Simulation summary

When plutonium silicide (PuSi2) (P6/mmm) is calculated with DFT-PBEsol (remark: not the ground state), the N(E) within ~0.4 eV of E_F is 1.985 states/eV per atom, the spin polarisation near the Fermi level is 69.59 % and the largest single-site spin moment (m_max) is 4.772 μ_B. We ran DFT-PBEsol on Cu11SbAs4Se16 (P1) and found that its N(E) within ~0.4 eV of E_F is 0.454 states/eV per atom. When yttrium gallium silicide (Y2GaSi2) (P4/mbm) is calculated with DFT-HSE06, the N(E) within ~0.4 eV of E_F is 0.295 states/eV per atom. When Va_{Zn}⁰ in Zr-Pd-Zn-Al compound Zr2Pd4ZnAl (P-3m1) (72 atoms per supercell) is calculated with DFT (LDA), the N(E) within ~0.4 eV of E_F is 0.578 states/eV per atom. We ran r2SCAN+SOC on Pb_{Ga} (12-fold site) in Sc-Pd-Ga compound Sc3PdGa5 (P-62m) (x_Pb = 20%) and found that its N(E) within ~0.4 eV of E_F is 0.404 states/eV per atom. We ran DFT-r2SCAN on Va_{C}⁰ (next to 3 Mo and 3 Ta) in tantalum tungsten molybdenum carbide (Ta2WMoC4) (P3m1) (32 atoms per supercell) and found that its N(E) within ~0.4 eV of E_F is 0.387 states/eV per atom. When a neutral He interstitial in MgRh4Al3 (P4/mmm) (32-atom cell) is calculated with DFT (LDA), the N(E) within ~0.4 eV of E_F is 0.204 states/eV per atom. We ran DFT-HSE06 on Zn_{Al} in Ti5Al2C3 MAX phase (1/8 substitution) and found that its N(E) within ~0.4 eV of E_F is 0.269 states/eV per atom. When Fe_{Cu} in Hf-Pd-Cu compound Hf4PdCu (Cmmm) (1/6 substitution) is calculated with DFT-PBEsol, the N(E) within ~0.4 eV of E_F is 0.685 states/eV per atom. When Sr substituting for Ba (next to 2 Pt and 1 S) in Ba8Pt3S (R-3m) (12.5% Sr) is calculated with r2SCAN+rVV10, the N(E) within ~0.4 eV of E_F is 0.691 states/eV per atom. When a neutral Hf vacancy in K2HfTaO6 (Fm-3m) (40-atom cell) is calculated with DFT-PBEsol, the N(E) within ~0.4 eV of E_F is 0.772 states/eV per atom. We ran DFT-r2SCAN on Pt_{Ni} in niobium nickel indium carbide (Nb4NiInC2) (P-6m2) (1/4 substitution) and found that its N(E) within ~0.4 eV of E_F is 0.469 states/eV per atom.